According to PBEsol+DMFT, NiPtAl2 (P4/mmm) has a maximum PM-phase persistent d-shell moment of 0.069 Bohr magnetons, a largest instantaneous d-shell magnetic moment of 0.947 Bohr magnetons and a ratio of the quasiparticle effective mass to the band mass of 1.131.

According to PBEsol+DMFT, cubic NiScLiGe (No. 216) (using the LiScNiSi cell parameters) has a maximum PM-phase persistent d-shell moment of 0.000 Bohr magnetons and a largest instantaneous d-shell magnetic moment of 0.987 Bohr magnetons.

According to PBEsol+DMFT, rhombohedral Al2Ru5 (No. 166) (using the Fe5Al2 cell parameters) has a maximum PM-phase persistent d-shell moment of 0.647 Bohr magnetons, a largest instantaneous d-shell magnetic moment of 1.652 Bohr magnetons and a ratio of the quasiparticle effective mass to the band mass of 1.490.

According to PBEsol+DMFT, cubic Ga3TiN4 (No. 221) has a maximum PM-phase persistent d-shell moment of 0.286 Bohr magnetons, a largest instantaneous d-shell magnetic moment of 1.385 Bohr magnetons and a ratio of the quasiparticle effective mass to the band mass of 1.456.

According to PBEsol+DMFT, Fe4AsP (Imma) (remark: not the ground state) has a maximum PM-phase persistent d-shell moment of 1.186 Bohr magnetons, a largest instantaneous d-shell magnetic moment of 2.044 Bohr magnetons and a ratio of the quasiparticle effective mass to the band mass of 2.320.

According to PBEsol+DMFT, tetragonal CdMn2Si (No. 123) has a maximum PM-phase persistent d-shell moment of 2.217 Bohr magnetons and a largest instantaneous d-shell magnetic moment of 2.742 Bohr magnetons.

At the PBEsol+DMFT level, MnRh2Ga (Fm-3m) (-0.75% uniaxial strain along [001]) shows a maximum PM-phase persistent d-shell moment of 3.886 Bohr magnetons and a largest instantaneous d-shell magnetic moment of 4.005 Bohr magnetons.

At the PBEsol+DMFT level, orthorhombic NiCo5Ir2Ge4 (No. 42) shows a maximum PM-phase persistent d-shell moment of 0.640 Bohr magnetons, a largest instantaneous d-shell magnetic moment of 1.513 Bohr magnetons and a ratio of the quasiparticle effective mass to the band mass of 1.808.

At the PBEsol+DMFT level, HgNi (Pm-3m) shows a maximum PM-phase persistent d-shell moment of 0.103 Bohr magnetons, a largest instantaneous d-shell magnetic moment of 0.925 Bohr magnetons and a ratio of the quasiparticle effective mass to the band mass of 1.532.

According to PBEsol+DMFT, rhombohedral TiYBr6 (No. 146) has a maximum PM-phase persistent d-shell moment of 1.003 Bohr magnetons and a largest instantaneous d-shell magnetic moment of 1.437 Bohr magnetons.

According to PBEsol+DMFT, beta-TiBr3 (under 1 GPa pressure) has a maximum PM-phase persistent d-shell moment of 0.498 Bohr magnetons, a largest instantaneous d-shell magnetic moment of 1.447 Bohr magnetons and a ratio of the quasiparticle effective mass to the band mass of 1.517.

According to PBEsol+DMFT, orthorhombic RhMnSrAs2 (No. 22) has a maximum PM-phase persistent d-shell moment of 2.123 Bohr magnetons and a largest instantaneous d-shell magnetic moment of 2.780 Bohr magnetons.

At the PBEsol+DMFT level, trigonal RuTlLiH6 (No. 149) shows a maximum PM-phase persistent d-shell moment of 0.000 Bohr magnetons and a largest instantaneous d-shell magnetic moment of 1.390 Bohr magnetons.

According to PBEsol+DMFT, monoclinic NiCo2Si3P6 (No. 5) (under 8 GPa pressure) has a maximum PM-phase persistent d-shell moment of 0.256 Bohr magnetons, a largest instantaneous d-shell magnetic moment of 1.388 Bohr magnetons and a ratio of the quasiparticle effective mass to the band mass of 1.341.

At the PBEsol+DMFT level, tetragonal Zn3RuFe2 (No. 123) (using the Fe2RuAl3 cell parameters) shows a maximum PM-phase persistent d-shell moment of 1.817 Bohr magnetons, a largest instantaneous d-shell magnetic moment of 2.267 Bohr magnetons and a ratio of the quasiparticle effective mass to the band mass of 3.681.

According to PBEsol+DMFT, tetragonal PtRu2Hf3 (No. 123) (using the Hf3Ru2Ni cell parameters) has a maximum PM-phase persistent d-shell moment of 0.068 Bohr magnetons, a largest instantaneous d-shell magnetic moment of 1.463 Bohr magnetons and a ratio of the quasiparticle effective mass to the band mass of 1.046.

According to PBEsol+DMFT, ZrTi2Se6 (R-3) has a maximum PM-phase persistent d-shell moment of 0.039 Bohr magnetons, a largest instantaneous d-shell magnetic moment of 1.460 Bohr magnetons and a ratio of the quasiparticle effective mass to the band mass of 1.065.

At the PBEsol+DMFT level, trigonal Rh2Sc3 (No. 164) shows a maximum PM-phase persistent d-shell moment of 0.020 Bohr magnetons, a largest instantaneous d-shell magnetic moment of 1.158 Bohr magnetons and a ratio of the quasiparticle effective mass to the band mass of 1.007.

At the PBEsol+DMFT level, TiWN2 (P-6m2) shows a maximum PM-phase persistent d-shell moment of 0.055 Bohr magnetons, a largest instantaneous d-shell magnetic moment of 1.442 Bohr magnetons and a ratio of the quasiparticle effective mass to the band mass of 1.058.

According to PBEsol+DMFT, CaFeO3 (Pm-3m) (on the lattice of BaFeO3) has a maximum PM-phase persistent d-shell moment of 3.822 Bohr magnetons and a largest instantaneous d-shell magnetic moment of 3.975 Bohr magnetons.

At the PBEsol+DMFT level, La2NiGe3 (Pmm2) shows a maximum PM-phase persistent d-shell moment of 0.048 Bohr magnetons, a largest instantaneous d-shell magnetic moment of 0.988 Bohr magnetons and a ratio of the quasiparticle effective mass to the band mass of 1.080.

At the PBEsol+DMFT level, orthorhombic TiZr2N3 (No. 71) shows a maximum PM-phase persistent d-shell moment of 0.126 Bohr magnetons, a largest instantaneous d-shell magnetic moment of 1.437 Bohr magnetons and a ratio of the quasiparticle effective mass to the band mass of 1.135.

At the PBEsol+DMFT level, cubic WFePb2O6 (No. 225) shows a maximum PM-phase persistent d-shell moment of 3.809 Bohr magnetons and a largest instantaneous d-shell magnetic moment of 3.845 Bohr magnetons.

At the PBEsol+DMFT level, rhombohedral CuNiSr2 (No. 160) shows a maximum PM-phase persistent d-shell moment of 0.063 Bohr magnetons, a largest instantaneous d-shell magnetic moment of 0.861 Bohr magnetons and a ratio of the quasiparticle effective mass to the band mass of 1.109.